formula & case & functional & remark & shortest Hf–O bond length [Å] & longest Hf–O bond [Å] & r(Hf_surf–Cl_ads) [Å] \\
\hline
bare monoclinic HfO2(-111) & surface Hf atom (bonded to 6 O, and to Cl of the adsorbate; 0.9 Å below the adsorbate-free surface's top heavy atom; one of 2 alike) beside intact adsorbed SiCl4, coverage 0.76 per nm² & r²SCAN+rVV10 & at best metastable, as a reacted form is lower & 2.04 & 2.26 & 2.66 \\